Simulation summary

Crystal  Space group  Method  Remark  Enthalpy of mixing ΔH_mix with respect to pure Fm-3m nickel and Fm-3m copper [meV atom⁻¹]
L10 CuNi  -  WC  doubtful: it includes the strain energy of another functional's geometry  48.63
Cu3Ni  Pm-3m  WC  doubtful: it includes the strain energy of another functional's geometry  25.82